formula & space group & system & theory & result \\
\hline
rhombohedral KNbO3 & - & -1% biaxial strain parallel to (11-20) & DFT-r2SCAN & energy relative to the unstrained cell 2.078 meV/atom; mean in-plane stress, positive in tension -2.625 GPa \\
In3AlAs2Sb2 & P3m1, No. 156 & [0001] axis strained uniaxially by +2% & DFT-PBEsol & energy relative to the unstrained cell 3.274 meV/atom; uniaxial stress, positive in tension 1.758 GPa \\
In3AlAs4 & P3m1, No. 156 & -0.75% biaxial strain parallel to (0001) & DFT-r2SCAN & energy relative to the unstrained cell 1.279 meV/atom; mean in-plane stress, positive in tension -1.025 GPa \\
Ga3AlPAs3 & R3m, No. 160 & -1.2% biaxial strain parallel to (11-20) & DFT-PBEsol & energy relative to the unstrained cell 3.170 meV/atom; mean in-plane stress, positive in tension -1.940 GPa \\
Ga3AlAs2Sb2 & P3m1, No. 156 & -3% biaxial strain parallel to (11-20) & DFT-r2SCAN & energy relative to the unstrained cell 19.63 meV/atom; mean in-plane stress, positive in tension -4.166 GPa \\
HfAuAl & F-43m, No. 216 & -0.5% biaxial strain parallel to (001) & SCAN & energy relative to the unstrained cell 0.717 meV/atom; mean in-plane stress, positive in tension -1.121 GPa \\
NaBC & P63/mmc, No. 194 & (0001) biaxial strain, ε∥ = +3%, ε⊥ = 0 & DFT-r2SCAN & energy relative to the unstrained cell 28.50 meV/atom; mean in-plane stress, positive in tension 15.05 GPa \\
SrBi2O4 & R-3m & +4.5% uniaxial strain along [11-20] & CHGNet 0.3.0+D3(BJ) (machine-learned potential) & energy relative to the unstrained cell 2.778 meV/atom; uniaxial stress, positive in tension 1.125 GPa \\
beta-TeO3 & - & (11-20) biaxial strain, ε∥ = -4.5%, ε⊥ = 0 & MS-B86bl & energy relative to the unstrained cell 52.73 meV/atom; mean in-plane stress, positive in tension -16.61 GPa \\
Fr6H2BrCl3 & Cm, No. 8 & -1.5% biaxial strain parallel to (100) & DFT-PBEsol & energy relative to the unstrained cell 0.864 meV/atom; mean in-plane stress, positive in tension -0.226 GPa \\
In2Ga3As2Sb3 & R3m, No. 160 & (10-10) biaxial strain, ε∥ = +1%, ε⊥ = 0 & PET-OMAD-S (machine-learned potential) & energy relative to the unstrained cell 2.024 meV/atom; mean in-plane stress, positive in tension 1.117 GPa \\
Al2AsSb & P-4m2 & -2.4% biaxial strain in the (001) plane & DFT-PBEsol & energy relative to the unstrained cell 9.145 meV/atom; mean in-plane stress, positive in tension -2.390 GPa \\
CaO2 & Cmcm, No. 63 & (001) biaxial strain, ε∥ = +3%, ε⊥ = 0 & DFT-PBEsol & energy relative to the unstrained cell 10.91 meV/atom; mean in-plane stress, positive in tension 4.257 GPa \\
AlPS4 & I-4, No. 82 & +1.5% biaxial strain parallel to (001) & DFT (LDA) & energy relative to the unstrained cell 0.599 meV/atom; mean in-plane stress, positive in tension 0.306 GPa \\
ZrS3 & P21/m, No. 11 & [100] axis strained uniaxially by +2% & r²SCAN+D3(BJ) & energy relative to the unstrained cell 2.544 meV/atom; uniaxial stress, positive in tension 1.901 GPa \\
Fr2WOCl5 & I4mm, No. 107 & +3% biaxial strain parallel to (001) & DFT-PBEsol & energy relative to the unstrained cell 2.620 meV/atom; mean in-plane stress, positive in tension 0.382 GPa \\
K2Li2SeTe & P4mm, No. 99 & [110] axis strained uniaxially by +2.4% & DFT-PBEsol & energy relative to the unstrained cell 1.718 meV/atom; uniaxial stress, positive in tension 0.896 GPa \\
Cd2Hg2ZnS5 & I-4m2, No. 119 & -0.5% biaxial strain parallel to (001) & PET-OMat-S (machine-learned potential) & energy relative to the unstrained cell 0.195 meV/atom; mean in-plane stress, positive in tension -0.249 GPa \\
BaAgAuF6 & C2, No. 5 & applied [001]–[010] shear of +2.25% & vdW-DF-C09 & energy relative to the unstrained cell -0.050 meV/atom; shear stress -0.039 GPa \\
ZrCoBi & F-43m & -1% uniaxial strain along [110] & DFT (LDA) & energy relative to the unstrained cell 1.003 meV/atom; uniaxial stress, positive in tension -1.705 GPa \\
ScInN2 & I41/amd, No. 141 & (001) biaxial strain, ε∥ = +1.5%, ε⊥ = 0 & DFT-r2SCAN & energy relative to the unstrained cell 6.606 meV/atom; mean in-plane stress, positive in tension 6.027 GPa \\
rutile SnO2 & P42/mnm, No. 136 & +2% biaxial strain parallel to (100) & SevenNet-l3i5 (machine-learned potential) & energy relative to the unstrained cell 7.428 meV/atom; mean in-plane stress, positive in tension 4.689 GPa \\
MoB & I41/amd & +1.6% biaxial strain in the (100) plane & MACE-MPA-0 (machine-learned potential) & energy relative to the unstrained cell 10.46 meV/atom; mean in-plane stress, positive in tension 9.895 GPa \\
In2Al3N5 & R-3m, No. 166 & [11-20] axis strained uniaxially by +2% & DFT-PBEsol & energy relative to the unstrained cell 4.188 meV/atom; uniaxial stress, positive in tension 6.740 GPa \\
cinnabar (HgS) & P3221, No. 154 & (0001) biaxial strain, ε∥ = +3%, ε⊥ = 0 & r²SCAN+D3(BJ) & energy relative to the unstrained cell 5.322 meV/atom; mean in-plane stress, positive in tension 1.142 GPa \\
ZrMo2O8 & C2/c & +2% uniaxial strain along [100] & PET-MAD-S 1.6 (machine-learned potential) & energy relative to the unstrained cell 1.271 meV/atom; uniaxial stress, positive in tension 1.651 GPa \\
clausthalite (PbSe) & - & [111] axis strained uniaxially by -1.2% & rSCAN & energy relative to the unstrained cell 0.661 meV/atom; uniaxial stress, positive in tension -0.583 GPa \\
1T-SnSe2 & P-3m1 & +2% uniaxial strain along [0001] & r²SCAN+D3(BJ) & energy relative to the unstrained cell 0.676 meV/atom; uniaxial stress, positive in tension 0.462 GPa \\
Cd3Zn3S2Te4 & Cm & +0.5% biaxial strain in the (001) plane & PET-OMAD-S (machine-learned potential) & energy relative to the unstrained cell 0.414 meV/atom; mean in-plane stress, positive in tension 0.455 GPa \\
LaIrH6 & R-3m, No. 166 & -2.4% biaxial strain parallel to (11-20) & MACE-MPA-0 (machine-learned potential) & energy relative to the unstrained cell 4.981 meV/atom; mean in-plane stress, positive in tension -3.575 GPa \\
Hf2Si & I4/mcm & +2.4% biaxial strain in the (001) plane & DFT-r2SCAN & energy relative to the unstrained cell 20.54 meV/atom; mean in-plane stress, positive in tension 7.153 GPa \\
PtS2Cl2 & C2/m, No. 12 & [010] axis strained uniaxially by +0.8% & vdW-DF-cx & energy relative to the unstrained cell 0.420 meV/atom; uniaxial stress, positive in tension 0.820 GPa \\